{"compound": "Ti4CoSn", "space_group": "P4/mcc", "system": "indium incorporated on the tin sublattice (In_Sn), sublattice concentration 1/4", "method": "HSE06", "density of states N(E) averaged over approximately E_F ± 0.4 eV [states/eV per atom]": 0.846}
{"compound": "WNi14Ga", "space_group": "P4/mmm", "method": "PBEsol", "density of states N(E) averaged over approximately E_F ± 0.4 eV [states/eV per atom]": 1.367, "spin polarization near E_F [%]": -32.57, "highest spin moment of any atom [Bohr magnetons]": 0.679}